{"formula": "Ru(0001) surface with a 1/4 ML p(2×2) oxygen adlayer in hcp hollow sites", "case": "surface Ru atom (bonded to 9 Ru, and to Cl of the adsorbate; 1.2 Å below the adsorbate-free surface's top heavy atom) beside intact adsorbed SiMe2Cl2, areal coverage of 0.99 per square nanometer", "xc": "r²SCAN ΔSCF on r²SCAN+rVV10 geometries", "remark": "its lab check passed, but had no case like this; at best metastable, as a reacted form is lower", "Ru 3d5/2 core-electron binding energy (CEBE) from E_F on a scale anchored to one measured line [eV]": 279.59, "binding energy offset of the ruthenium 3d5/2 photoemission peak from the substrate's own peak [eV]": -0.40, "initial-state Ru 3d5/2 chemical shift referenced to the substrate signal [eV]": -0.37, "screening component of the substrate-referenced ruthenium 3d5/2 binding-energy shift [eV]": -0.03}
{"formula": "InGaZnO4 (amorphous, low density, 5.24 g/cm³)", "case": "O atom (bonded to 1 In, 1 Ga and 1 Zn; 3.54 Å from the defect) at interstitial H (charge +1; as a hydroxyl; nearest metals Zn at 2.5 Å, Zn at 2.6 Å, Zn at 2.6 Å, In at 2.7 Å and In at 3.2 Å)", "xc": "r2SCAN meta-GGA", "remark": "such values missed their lab check; a learned potential made the glass; includes a lasting rearrangement of the glass", "¹⁷O quadrupole coupling constant (C_Q) [MHz]": 4.19, "EFG asymmetry parameter η": 0.80}
{"formula": "hydrogen at the Σ9 (114)[1-10] symmetric tilt grain boundary in fcc rhodium", "case": "1 solute atom per 1.23 nm²", "xc": "RPBE", "remark": "only its sign in r2SCAN was checked against measurements; the fracture surfaces are metastable", "ΔW_sep per solute atom (Rice-Wang), solute at the most stable site of either fracture surface, negative for embrittlement [eV]": -0.65}
{"formula": "α-cristobalite SiO2(101) with 4.9 F per nm², after replacing 3.7 O per nm² by 2 F each", "case": "1.63 nm² cell", "xc": "r²SCAN+rVV10", "remark": "from a provisional projection", "mean ICOHP per F-Si bond, added F with 1 Si neighbors [eV]": -9.16, "mean ICOBI per F–Si bond, added F with 1 Si neighbours": 0.68}
{"formula": "wz-GaN with Sc on 33.3% of all cation sites, ordered into alternate cation layers along c", "case": "zero stress, Ga32Sc16N48 supercell, homogeneous polarization switching via the layered hexagonal phase", "xc": "DFT-LDA", "remark": "not checked against measurements", "polarization switching barrier [meV per formula unit]": 197.8, "reaction energy of polarization switching, E_final − E_initial, without dopant rearrangement [meV per formula unit]": 0.2}
{"formula": "magnesium–zinc neutral-atom pair in isolation", "case": "lowest unrestricted SCF solution located", "xc": "scalar-relativistic r²SCAN", "expectation value of the total spin-squared operator S² at r = 1.8 Å": 0.00, "expectation value of the total spin-squared operator S² at r = 2 Å": 0.00, "expectation value of the total spin-squared operator S² at r = 2.2 Å": 0.00, "expectation value of the total spin-squared operator S² at r = 2.4 Å": 0.00, "expectation value of the total spin-squared operator S² at r = 2.6 Å": 0.00, "expectation value of the total spin-squared operator S² at r = 2.8 Å": 0.00}
{"formula": "amorphous ternary oxide containing indium and zinc in a mole ratio of 1 to 2", "case": "In atom (neighbours O at 2.04, 2.08, 2.19, 2.19 and 2.24 Å; nearest metal Zn at 3.03 Å; 2.77 Å from the defect) at interstitial H (charge +1; as a hydroxyl; nearest metals Zn at 2.5 Å, In at 2.5 Å, In at 2.7 Å, In at 2.7 Å and In at 2.8 Å)", "xc": "HSE06 on r²SCAN geometries", "remark": "such values missed their lab check, which had only other elements; a learned potential made the glass", "¹¹⁵In NQCC (C_Q) [MHz]": -292, "EFG asymmetry parameter η": 0.71}
{"formula": "gas-phase dissociative electron attachment e⁻ + Et2S → CH3CH2SCH2CH2 + H⁻", "case": "parent molecule: diethyl sulfide", "xc": "ωB97M-V//ωB97X-D3(BJ)", "remark": "not checked against measurements", "thermochemical threshold at 0 K [eV]": 3.49}
{"formula": "tetragonal (P42/nmc) HfO2 with La on 12.5% of the cation sites and Mo on 6.25% of the cation sites", "case": "stress-free, one quasi-random Hf26La4Mo2O64 cell", "xc": "DFT (PBEsol)", "remark": "the same calculation in r2SCAN+rVV10 missed its lab check; the tetragonal cell is distorted, and is tetragonal only on average", "energy relative to the polar orthorhombic Pca2_1 phase [meV per formula unit]": -18.8}
{"formula": "TiN(100) (clean surface)", "case": "F atom (bonded to Ti of the surface; one of 4 alike) of reacted SF6 (split into F2S (with no bond to the surface) and 4 × F (on Ti)), areal coverage of 0.86 per square nanometer", "xc": "r²SCAN on r²SCAN+rVV10 geometries", "remark": "other products may be lower", "ground-state QTAIM charge of F [e]": -0.65, "Bader atomic charge q(F) in the core-hole final state, hole charge counted [e]": 0.01, "screening electrons gained by the adsorbate with the core hole (Bader count, which overstates charge transfer)": 0.44}
{"formula": "F–Si bond cleavage in adsorbed SiF on Mo(111), leaving F* and Si*", "xc": "harmonic transition-state theory on RPBE//rev-vdW-DF2", "log10(k_1/s⁻¹), forward step, T = 200 °C": 10.2, "log10(k_1/s⁻¹), forward step, T = 300 °C": 10.5, "log10(k_1/s⁻¹), forward step, T = 400 °C": 10.8, "log₁₀(k_−1/s⁻¹), reverse step, per site with θ = 1 for each reacting adsorbate, T = 300 °C": 6.2}
{"formula": "OH-terminated amorphous Al2O3 (7.2 OH nm⁻²)", "case": "reaction [C8H17S]* + Mo(CO)6 → [C8H17S]Mo(CO)5* + CO at a full inhibitor layer of 1-octanethiol (bound by OctSH + OH* → C8H17S* + H2O; 4.5 per nm²), surface cell area 1.11 nm²", "xc": "r²SCAN+rVV10", "remark": "an unconfirmed saddle; one patch of a glass that a learned potential made; the slab has a lower form", "Bader atomic charge of the S atom taking part in the reaction, at the transition state [e]": -0.72, "Bader atomic charge of the Mo atom taking part in the reaction, at the transition state [e]": 1.45, "Bader atomic charge of the C atom taking part in the reaction, at the transition state [e]": 1.06}
{"formula": "cyclopentadienyl (Cp) adlayer on Al/Rh-terminated RhAl(110)", "case": "supercell area of 1.01 nm²", "xc": "r²SCAN+rVV10//rev-vdW-DF2", "remark": "not checked against measurements", "integral formation energy per adsorbate at 1.0 nm⁻², CH4(g)/H2(g) references [eV]": 5.49, "integral formation energy per adsorbate at 2.0 nm⁻², CH4(g)/H2(g) references [eV]": 5.45, "integral formation energy per adsorbate at 3.0 nm⁻², CH4(g)/H2(g) references [eV]": 5.61, "integral formation energy per adsorbate at 4.0 nm⁻², CH4(g)/H2(g) references [eV]": 5.80}
{"formula": "bixbyite In2O3", "case": "Ge substituting for In, charge +1, on the In site with 6 O at 2.18 Å, atom: In with 6 O at 2.11 to 2.29 Å, 3.3 Å from the defect", "xc": "r²SCAN ΔSCF", "remark": "such values missed their lab check, which had only other elements", "ΔE_B(In 3d) relative to the same site in the perfect lattice [eV]": 0.44, "In 3d binding energy minus its site-averaged value in the defect-free lattice [eV]": 0.45, "initial-state contribution to the In 3d core-level shift relative to the same site in the perfect crystal [eV]": 0.44, "final-state contribution to the In 3d core-level shift relative to the same site in the perfect crystal [eV]": 0.00}
{"formula": "monoclinic HfO2", "sg": "P21/c", "case": "Be substituting for Hf, spin-polarized, total moment 0 μB at charge state 0 and 1 μB at charge state -1, not the lowest-energy structure but a metastable one at charge state -1", "xc": "DD-r²SCAN", "remark": "it has rearranged away from the named sites; the same atoms are lower as another defect; one charge is never the lowest (negative U); the carrier changes its orbital on the way; one vibration describes it poorly; the host also self-traps holes; such barriers missed their lab check, and real ones can be far lower", "classical hole capture barrier at charge -1 from the configuration coordinate diagram [eV]": 0.57}
{"formula": "ZrO2", "sg": "Pca21", "case": "N interstitial", "xc": "HSE06 hybrid DFT", "remark": "a lower state may be missing; the host's gap may be too narrow; this method missed its lab check", "transition level (−1/−3) above E_v [eV]": 3.53, "transition level (−1/−3) below E_c [eV]": 1.99}
{"formula": "wurtzite ZnO", "sg": "P63mc", "case": "vacancy of O next to a vacancy of O, charge +1, spin 1/2, about C1 symmetry, nucleus: Zn with 3 O at 1.93 to 1.94 Å, 3.35 Å from the atom with the most spin", "xc": "r²SCAN on HSE06 geometries", "remark": "this charge is never the stable one; the isotropic part lacks core polarization", "isotropic hyperfine coupling constant of ⁶⁷Zn [MHz]": 70.2, "⁶⁷Zn dipolar hyperfine coupling T (A∥ = a_iso + 2T) [MHz]": 5.37}
{"formula": "the gas-phase dissociative electron attachment e⁻ + Ga(EtCp)Me2 → Ga(EtCp)Me + CH3⁻", "xc": "ωB97M-V//ωB97X-D3(BJ)", "remark": "not checked against measurements", "thermochemical threshold at 0 K [eV]": 3.07}
{"formula": "reaction in which Br2 oxidizes the Si-Si bond of the silicon model cluster Si(SiH3)F2-SiH3 in water", "case": "3 additional explicit water molecules, 1 M etchant, single-step oxidation", "xc": "ωB97M-V/SMD//B3LYP-D4", "remark": "this method missed its lab check", "electronic energy ΔE of the prereaction complex referenced to the free reactants [kJ mol⁻¹]": -43.2, "electronic energy of the transition state relative to the separated reactants (Si-O forms, Si-Br forms, Si-Si breaks, Br-Br breaks and H transfer) [kJ/mol]": 14.1, "ΔE_elec of the product complex vs. separated reactants [kJ mol⁻¹]": -404.6}
{"formula": "amorphous InGaZnO_x (In/Ga/Zn molar ratio 3/1/2)", "case": "Ga atom (bonded to 4 O; 3.67 Å from the defect) at interstitial H (charge +1; as a hydroxyl; nearest metals Zn at 2.5 Å, In at 2.5 Å, Zn at 2.7 Å, In at 2.8 Å and Ga at 3.5 Å)", "xc": "HSE06 on r²SCAN geometries", "remark": "such values missed their lab check; a learned potential made the glass; includes a lasting rearrangement of the glass", "⁷¹Ga quadrupole coupling constant (C_Q) [MHz]": 13.2}
{"formula": "gaseous Zr(NMe2)2", "case": "name: bis(dimethylamido)zirconium", "xc": "binary-encounter-Bethe (BEB) theory on Hartree-Fock orbitals with an ωB97M-V threshold", "remark": "not checked against measurements; its ionization threshold is unsure; Hartree-Fock's electronic state may differ from DFT's; a ground state's spin is unsure; spin-contaminated", "maximum total ionisation cross section by electron impact [Å²]": 21.1, "E(σ_max) for electron-impact ionization [eV]": 70}
{"formula": "Au", "sg": "Fm-3m", "case": "free-standing 0.24 nm thick (111) film, 1 atomic layer, 300 K, current along [10-1]", "xc": "RPBE on rescaled r²SCAN geometries", "remark": "not checked against measurements", "conductance per unit width in the ballistic limit [G₀/nm]": 3.05, "ballistic conductance per unit cross-sectional area [×10¹⁵ S/m²]": 0.975, "ballistic conductance per area normalized to the bulk value": 1.12, "ratio of electrical conductivity to that of the bulk for a common constant relaxation time": 1.28}
{"formula": "stack of pseudomorphic Si0.75Ge0.25 on Si(001)", "case": "interface #1", "xc": "HISS", "remark": "not checked against measurements", "conduction band offset (CBM of Si less that of Si0.75Ge0.25) [eV]": -0.05}
{"formula": "Si", "case": "substitutional Sn dopant neighboring a H interstitial, charge 0, spin 1/2, about C3v symmetry, nucleus: H with 1 Si at 1.56 Å, part of the defect, 4.39 Å from the atom with the most spin", "xc": "HSE06 hybrid DFT", "remark": "this charge is never the stable one; sensitive to the k-mesh", "∫(ρ↑ − ρ↓) dV over the atom's Voronoi cell [electrons]": 0.083, "integrated s spin density inside the atomic PAW sphere [electrons]": 0.043}
{"formula": "H interstitial defect near the Al2O3–GaN(0001) interface", "case": "Al2O3 on N-face GaN(000-1), interface 2, 0.8 Å deep in the GaN, 1 N neighbours for q = +1, 3 Al for q = -1", "xc": "HISS", "remark": "one site in one model; its depth differs with its charge; the same calculation in HSE06 missed its lab check", "(+1/-1) charge transition level above the VBM of GaN [eV]": 3.44}
{"formula": "gas-phase reaction C6H6 → cyclo[CCCHCHCHCH] + H2", "xc": "rev-vdW-DF2//PBE0-D3(BJ)", "remark": "not checked against measurements", "enthalpy change for the reaction at 298 K [kJ mol⁻¹]": 364.7}
{"formula": "BN", "sg": "F-43m", "case": "diffusion of interstitial Na, path: the lowest for long-range travel, charge +1", "xc": "DFT (PBEsol)", "remark": "not checked against measurements", "lowest eigenvalue of the saddle-point elastic dipole tensor relative to the orientation-averaged ground state (positive for lattice expansion) [eV]": -20.1, "middle eigenvalue of ΔP = P_saddle − ⟨P_ground state⟩, with ⟨ ⟩ the average over orientations (positive for lattice expansion) [eV]": 21.6, "largest eigenvalue of ΔP_ij = P_ij(saddle) − ⟨P_ij(ground state)⟩ averaged over orientations (positive for lattice expansion) [eV]": 21.6}
{"formula": "the gas-phase dissociative electron attachment e⁻ + AlCl(OH) → AlCl⁻ + OH", "xc": "ωB97M-V//ωB97X-D3(BJ)", "remark": "not checked against measurements", "thermochemical threshold at 0 K [eV]": 3.20}
{"formula": "β-Si3N4(0001) (NH2: 6.0 nm⁻², NH: 6.0 nm⁻²)", "case": "etch step (*N)2SiF2 + H2S(g) → (*N)SiF2(SH) + *NH (H2S breaking the Si-N back bond; once the site has reacted with 1 HF; the site also has a dative bond to *NH2), cell area 1.50 nm²", "xc": "HSE06-D3(BJ)//r²SCAN+rVV10", "remark": "not checked against measurements; other bonds change too", "reaction energy from separated reactants to product at the most favorable site found [eV]": -0.57}
{"formula": "amorphous In-Ga-Zn oxide (In:Ga:Zn = 2:2:1)", "case": "O atom (bonded to 3 In and 1 Ga; 3.41 Å from the defect) at interstitial H (charge -1; as H on metal; nearest metals In at 1.9 Å, In at 1.9 Å, Zn at 3.0 Å, Ga at 3.3 Å and In at 3.4 Å)", "xc": "r2SCAN meta-GGA", "remark": "such values missed their lab check; a learned potential made the glass; usually not the lowest form at this charge", "¹⁷O quadrupole coupling constant (C_Q) [MHz]": 3.76, "EFG asymmetry parameter η": 0.43}
{"formula": "3C-SiC", "sg": "F-43m", "case": "B substituting for C, 3C polytype, charge 0, spin 1/2, about C1 symmetry, nucleus: Si with 3 C at 1.88 to 1.91 Å and 1 B at 1.93 Å, 1.93 Å from the atom with the most spin", "xc": "HSE06 hybrid DFT", "remark": "the isotropic part lacks core polarization", "smallest-magnitude principal value of the ²⁹Si hyperfine tensor [MHz]": 6.09, "intermediate-magnitude principal value of the ²⁹Si hyperfine tensor [MHz]": 14.9, "silicon-29 hyperfine interaction along the principal axis of strongest coupling [MHz]": 16.3}
{"formula": "Σ29 (730)[001] symmetrical tilt grain boundary in face-centered cubic iridium", "xc": "DFT (PBEsol)", "remark": "the same calculation in r2SCAN missed its lab check", "specific grain boundary energy [J m⁻²]": 2.028}